Simulation summary

alpha-nickel molybdate
functional: r2SCAN+DMFT at 600 K
magnetic-ion share of the DMFT DOS at the gap edge where that share is smaller (0 if gapless or if a wide band sets the gap): 4 %